r²SCAN ΔSCF on r²SCAN+rVV10 geometries run on bare Rh(111) slab, surface Rh atom (bonded to 9 Rh, and to Ga of the adsorbate; level with the adsorbate-free surface's top heavy atom; one of 2 alike) beside reacted GaEt3 (split into C2H5Ga (on Rh) and 2 × C2H5 (on Rh)), adsorbed at a surface density of 1.01 × 10¹⁴ per cm² (remark: its lab check passed, but had no case like this; other products may be lower) finished: Fermi-referenced Rh 3d5/2 XPS binding energy calibrated to a single measured peak = 306.88 eV, binding energy offset of the rhodium 3d5/2 photoemission peak from the substrate's own peak = -0.34 eV, initial-state Rh 3d5/2 chemical shift referenced to the substrate signal = -0.48 eV, Rh 3d5/2 core-level shift from the substrate line (final-state part only) = 0.14 eV